{"formula": "BH* on Ru(101̄5)", "case": "lateral cell area: 1.35 nm²", "xc": "r²SCAN+rVV10//rev-vdW-DF2", "remark": "lies above a mixture of thinner and denser layers in rev-vdW-DF2", "average formation energy per adsorbed species at 8.9 per square nanometre, relative to BH₃ and H₂ in the gas phase [eV]": -2.11}
{"formula": "CN* on Mo(110)", "case": "lateral cell area: 1.12 nm²", "xc": "optB88-vdW//rev-vdW-DF2", "mean energy of formation per adspecies at a surface density of 6.2 nm⁻², relative to CH₄(g), NH₃(g) and H₂(g) [eV]": 0.74, "mean energy of formation per adspecies at a surface density of 7.1 nm⁻², relative to CH₄(g), NH₃(g) and H₂(g) [eV]": 0.80}
{"formula": "an adlayer of atomic O on Si-terminated C54-TiSi2(111)", "case": "1.36 nm² cell", "xc": "RPBE//rev-vdW-DF2", "remark": "not checked against measurements; the surface itself rearranges; at best metastable in rev-vdW-DF2; may be far too high, as forms that rebuild the surface were set aside", "integral formation energy per adsorbate at 18.4 nm⁻², referred to gaseous O₂ [eV]": -3.07}
{"formula": "OH(ads) layer on NiSi(010) (Ni/Si-term., b < a < c)", "case": "lateral cell area: 1.16 nm²", "xc": "rev-vdW-DF2", "remark": "not checked against measurements; at best metastable in rev-vdW-DF2; lies above a mixture of thinner and denser layers in rev-vdW-DF2", "average formation energy per adsorbed species at 7.8 per square nanometre, relative to H₂O and H₂ in the gas phase [eV]": -1.22}